| compound | space group | system | theory | remark | net magnetic moment μ [μ_B/atom] |
|---|---|---|---|---|---|
| AuCrTe2 (11-20) surface | R-3m | 5.9 Å thick film | HSE12s | - | 0.8 |
| Co2NiAl | I-4m2 | - | r2SCAN | - | 0.8 |
| ScFe4As2 (100) surface | P4_2/mnm | 6.9 Å thick film | r2SCAN | - | 1.6 |
| Ba2VO4 | I4/mmm | (001) surface, 19.9 Å film | MS0 | - | 0.1 |
| Zr2MnRh | P4/mmm | (110) surface, 9.0 Å film | HSE06 | - | 0.5 |
| MnFe3Co2Ni4 | Pmm2 | - | PBEsol | doubtful | 1.0 |
| PdCrO4 | I4_1md | - | HISS | - | 0.3 |
| UAsS (100) surface | P4/nmm | 9.5 Å thick film | PBEsol | - | 0.8 |